Simulation summary

According to DFT-PBEsol, an Ag-on-Al substitution (AgAl) in cubic AlRu in Pm-3m, No. 221 (remark: not checked against measurements) has a formation energy above that of the most favorable Ag site, at the Ru-rich extreme where the formation energy of a native defect falls to zero of 0.63 eV, a formation energy above that of the most favorable Ag site, at the Al-rich extreme where the formation energy of a native defect falls to zero of 2.90 eV and a ΔE_f relative to the most stable Ag site (midpoint chemical potentials) of 1.77 eV. At the DFT-r2SCAN level, an interstitial N2 molecule in amorphous In-Ga-Zn oxide (In:Ga:Zn = 1:1:2) (charge 0, as an N2 molecule, with N bonded to no metal, and N bonded to Zn at 2.49 Å) (remark: a learned potential made the glass) shows a N–N bond distance of 1.098 Å, a highest harmonic frequency from a partial Hessian of the defect atoms only of 2331 cm^-1 and a mean QTAIM charge of those N atoms of -0.07 e.